* Al4BaSe7 [Pc, No. 7], neutral Se_i, supercell of 24 atoms: hybrid DFT (HSE06) largest displacement magnitude among host-lattice atoms 0.716 Å
* FrZnBi [P-6m2]: hybrid DFT (HSE06) density of electronic states g(E) within roughly 0.2 eV on either side of the Fermi level 0.059 states/eV per atom
* Al3Zn4AuLa2 [P-4m2, No. 115], Sn_Al (5-fold site), 1 out of 12: DFT (r2SCAN) lattice parameter a 4.358 Å, lattice constant c 10.67 Å, average nearest-neighbor distance at the 5-coordinate dopant site 2.697 Å, relative change in volume per atom 0.978 %
* ZrIn2I6 [R-3, No. 148], ultrathin sheet, 1 layer thick: DFT (LDA) ionization potential 5.60 eV
* Zr3Fe2Rh [P4/mmm], neutral Zr vacancy (next to 8 Fe and 6 Zr), 24-atom cell: DFT (r2SCAN) average displacement of first-nearest-neighbor atoms away from the defect site -0.026 Å, largest displacement magnitude among host-lattice atoms 0.098 Å
* ordered YCuGe0.5Sn0.5(11-20) slab [P3m1, No. 156], 4.4 Å slab: HISS computed electronic band gap 0.42 eV
* ZnPt4Fe(110) slab [P4/mmm, No. 123], 7.7 Å slab: DFT (PBEsol) density of electronic states g(E) within roughly 0.2 eV on either side of the Fermi level 0.777 states/eV per atom, spin polarization around the Fermi energy -16.96 %, largest single-site spin moment (m_max) 3.192 μ_B
* ordered InGaTe2.5S0.5 [Cm, No. 8]: r²SCAN+D3(BJ) directional harmonic mean hole mass ⟨1/m_h*⟩⁻¹ 0.505 m_0, median optical transition energy E_med 3.795 eV, ΔE_mix vs. Cmc21 InGaS3 and Cmc21 InGaTe3 43.23 meV/atom